Computed values

bare α-Al2O3(1-102), ordered monolayer of the amine C10H6F17N (R-NH2 → RNH2*, R = 1H,1H,2H,2H-perfluorodecyl) | optB88-vdW on rev-vdW-DF2 geometries (remark: this kind of calculation missed its lab check) | most favourable monolayer density in terms of energy per molecule (of 2.05, 2.74 and 3.08): 2.05 molecules/nm²
amorphous InGaZnO4 with 6.9 OH per nm², band of the Si-Cl stretch of Cl bonded to Si (mixed with the Si-Si stretch of Si bonded to three Cl and Si; the higher in wavenumber of 2 such; one mode per cell) at the reacting site after the step O-Si(SiCl3)Cl2* + H2O → O-Si(SiCl3)Cl(OH)* + HCl (earlier: Si2Cl6 binds at O-H and loses Cl as HCl; SiCl3 = trichlorosilyl), 1.2 nm² cell | r2SCAN+rVV10 (remark: not checked against measurements; one small patch, and a learned potential made the glass; the product may have lower forms) | IR intensity per cell from the dynamic dipole normal to the surface: 9.0 km/mol
Re diffusion along the Σ9 (221)[1-10] symmetric tilt grain boundary in fcc Ir | r2SCAN (remark: this method missed its lab check) | Q along [1-10] (formation + migration): 3.48 eV | Q along [11-4] (formation + migration): 3.48 eV
GaP (F-43m), Te on P's site at the P core of the Lomer edge dislocation, Burgers vector 1/2⟨110⟩, line along ⟨110⟩, glide plane (001), core structure: 5/7 ring, one defect per 15.4 Å of line | HSE06 on r2SCAN geometries (remark: not checked against measurements; includes the potential of a charged line, which depends on the cell; the crystal between the cell's cores is strongly sheared) | +1/-1 charge-state transition energy at the dislocation core, referenced to the bulk valence band edge: 1.34 eV
clean Si(001)-2×1, reaction Si3H8(g) → SiH(SiH3)2* + H* (dissociative adsorption) at facing atoms of two dimer rows (bare Si and bare Si), 2.36 nm² cell | r2SCAN+rVV10 (remark: not checked against measurements) | reactant E_ad (negative for exothermic adsorption): -0.80 eV
vacant As site close to the coherent, pseudomorphic Al0.25Ga0.75As/GaAs(001) interface, 5.0 Å into the Al0.25Ga0.75As from interface 1, at a site bonded to 1 Al + 3 Ga | HISS (remark: one site in one model; a metastable level in HSE06; includes a wider rearrangement of the stack; the same calculation in HSE06 missed its lab check) | (+1/0) charge transition level above the VBM of GaAs: 0.98 eV | (0/-1) charge transition level above the VBM of GaAs: 0.94 eV
SiO2/Si(110) stack, Si atom (bonded to 1 H at 1.70 Å and 4 Si at 2.34 to 2.52 Å; bonded to the added H; 7.0 Å into the Si from the interface) at interstitial H (charge -1; 8.4 Å into the Si from the interface) in a stack | HSE06 ΔSCF (remark: atoms' shifts narrowly missed their lab check; one small model of the interface; the frozen core made Si's shifts 12% too large in test molecules) | Si 2p BE shift vs. the same atom without the defect: -0.48 eV
amorphous In-Ga-Zn-O (In:Ga:Zn = 1:2:1), O atom (bonded to 1 In, 2 Ga and 1 Zn; 3.63 Å from the defect) at interstitial H (charge +1; as a hydroxyl; nearest metals Ga at 2.5 Å, Ga at 2.5 Å, Zn at 2.9 Å, In at 3.0 Å and In at 4.0 Å) | r2SCAN (remark: not checked against measurements; a learned potential made the glass; includes a lasting rearrangement of the glass; without the cell's charged background, about 0.2 eV higher per unit of positive charge; with the core hole its sign may differ) | O 1s XPS binding energy shift (initial-state approximation) referenced to the mean of all O sites in the defect-free film: 0.06 eV | O 1s binding energy shift in the initial-state approximation, relative to the same atom without the defect: 0.16 eV
a-LaAlO3, reaction Al-O + HF → Al-F + H-O of one molecule with one Al-O bond, at one 1.77 Å bond picked as typical, with the attacked Al bonded to 4 O, and the leaving O to 1 Al and 3 La at angles of 98°, 101° and 139° to the bond, in the product | r2SCAN+rVV10 (remark: a learned potential made the glass; other bonds change too; the molecule falls apart with no barrier; the attacked bond doesn't fully break) | Bader charge on the attacked Al atom: 2.49 e | Bader charge on the leaving O atom: -1.44 e | net Bader charge on the reacting molecule's F: -0.87 e | Bader charge q(H) of the transferred atom: 0.60 e
ruthenium monosilicide (RuSi) (No. 221), Au diffusing interstitially | r2SCAN | μ(Au) at the transition state: 0 Bohr magnetons | defect relaxation volume in the saddle-point configuration: 34.6 Å^3 | closest Au-Si contact in the saddle-point configuration: 2.24 angstrom | closest Au-Ru contact in the saddle-point configuration: 2.47 angstrom
gaseous Bi(vinyl)3, name: trivinylbismuth | G0W0@ωB97X-D3(BJ)//ωB97X-D3(BJ) (remark: not checked against measurements) | binding energy of the occupied level numbered 8 from the HOMO, degenerate sets counted once: 17.2 eV | binding energy of the occupied level numbered 9 from the HOMO, degenerate sets counted once: 18.5 eV | binding energy of the occupied level numbered 10 from the HOMO, degenerate sets counted once: 19.6 eV | binding energy of the occupied level numbered 11 from the HOMO, degenerate sets counted once: 23.7 eV | binding energy of the occupied level numbered 12 from the HOMO, degenerate sets counted once: 24.1 eV
an O vacancy with added H near the interface of SiO2 on the polar faces of 4H-SiC, 2.6 Å into the amorphous SiO2 from interface 1, the Si face, (0001), of 4H-SiC against SiO2 | HISS (remark: one site in one model; the passivant doesn't stay bonded at the defect; the same calculation in HSE06 missed its lab check) | +1/0 trap level above the valence band edge of 4H-SiC: 1.70 eV | 0/-1 trap level above the valence band edge of 4H-SiC: 3.02 eV
α-cristobalite SiO2(101) with 4.9 single silanols per nm², band of the Hf-O stretch of OH bonded to Hf (mixed with the bend of OH bonded to Hf; the 2nd highest in wavenumber of 3 such; one mode per cell) at the reacting site before the step Hf-O-H* + AlMe3 → Hf-O-AlMe2* + CH4 (earlier: HfCl4 binds at O-H and loses Cl as HCl, then H2O replaces the grafted group's Cl with OH, releasing HCl (three times)), 1.6 nm² cell | r2SCAN+rVV10 (remark: not checked against measurements; less sure, as it couples to atoms that were held) | IR intensity per cell from the dynamic dipole normal to the surface: 1.0 km/mol
reaction Ru(tmm)(CO)3* → Ru(CO)3* + tmm* on Al-terminated RuAl(100) precovered with 14.9 Al per nm², 1.61 nm² cell, tmm: trimethylenemethane | harmonic transition-state theory on optB88-vdW//rev-vdW-DF2 (remark: the same calculation in rev-vdW-DF2 missed its lab check on clean surfaces' barriers; the barrier may be far too high, as the path may not begin at the reactant's lowest pose; the surface itself rearranges; the layer is metastable; the path may rise further; only an estimate, as no saddle converged; may be too fast, as any rise to the separated fragments isn't counted) | log10 of the reactive uptake coefficient per gas-surface collision at T = 300 °C: 0.0
baddeleyite-type hafnia, S_O–S_O, charge -1, spin 1/2, on the O site with 3 Hf at a mean 2.08 Å and the O site with 3 Hf at a mean 2.08 Å, about C1 symmetry, nucleus: Hf with 7 O at 2.04 to 2.20 Å, 4.02 Å from the atom with the most spin | PBEsol on HSE06 geometries (remark: hardly checked against measurements for such a metal; the orbital term is left out, and may be large; the isotropic part lacks core polarization) | ¹⁷⁷Hf isotropic hyperfine parameter a_iso: 35.6 MHz | dipolar ¹⁷⁷Hf hyperfine coupling constant T (A∥ = a_iso + 2T): -0.86 MHz
pristine GaAs(110), surface Ga atom (bonded to 3 As, and to Cl of the adsorbate; 0.3 Å below the adsorbate-free surface's top heavy atom) beside the adsorbed product of the step TiCl4 → TiCl3* + Cl*, coverage 0.74 per nm² | r2SCAN ΔSCF on r2SCAN+rVV10 geometries (remark: its lab check passed, but had no case like this; its calibration, in a metal, may not carry over; the product may have lower forms) | Ga 2p3/2 binding energy (referenced to the vacuum level of the adsorbate-free surface, calibrated to one measured line): 1121.95 eV